HSE06 hybrid DFT gives the rubidium erbium beryllium fluoride RbErBeF6 (P21/m, no. 11) (remark: 4f levels left out) a calculated least direct gap of 9.98 eV. HSE06 hybrid DFT gives AsIn2O5 (P-1, no. 2) a calculated least direct gap of 3.14 eV and a calculated band gap with spin-orbit coupling of 2.86 eV.